First-principles data

With DFT (PBEsol), we obtain for randomly distributed Pt_Al substitutional defects in aluminium (Al) (Fm3̄m, No. 225) (concentration of 2.9 per 100 host sites) a smallest nearest-neighbour separation between platinum atoms of 3.11 Å, a closest Pt···Al contact of 2.63 Å and a smallest nearest-neighbour separation between aluminum atoms of 2.68 Å.